DFT results

| Formula | System | Theory | Remark | Bader charge on the attacked Sr atom [e] | net atomic charge of the leaving O from Bader analysis [e] | Bader effective charge of the N atom originating from the molecule [e] | q_Bader(transferred H) [e] |
|---|---|---|---|---|---|---|---|
| glassy SrTiO3 | reaction Sr-O + NH3 → Sr-NH2 + H-O of one molecule with one Sr-O bond, at one 2.5 Å bond picked as typical, with the attacked Sr bonded to 8 O, and the leaving O to 1 Ti and 4 Sr at angles of 87°, 95°, 104° and 105° to the bond, in the product | r2SCAN+rVV10 | a learned potential made the glass; other bonds change too; the attacked bond doesn't fully break | 1.61 | -1.34 | -1.43 | 0.60 |